{"formula": "trigonal LaScIrO6", "sg": "P-31c", "xc": "r2SCAN", "mh (∥ ab) [m₀]": 3.7, "effective hole mass along the crystallographic c axis [m₀]": 2.7}
{"formula": "orthorhombic Ba2PdS3", "sg": "Immm", "xc": "r2SCAN+rVV10", "average QTAIM atomic volume of Ba [Å3]": 26.4, "average QTAIM atomic volume of Pd [Å3]": 22.0, "average QTAIM atomic volume of S [Å3]": 28.6}
{"formula": "monoclinic Y2Mg3Pd2", "sg": "C2/m", "xc": "r2SCAN", "400–700 nm absorption cross section per volume of a sphere in water in the small-particle limit [μm²/μm³]": 29, "700–1350 nm absorption cross section per volume of a sphere in water in the small-particle limit [μm²/μm³]": 4.8}
{"formula": "tetragonal Ca2Pt3AuAl4", "sg": "P-4m2", "xc": "r2SCAN", "V/N [Å³/atom]": 19.1}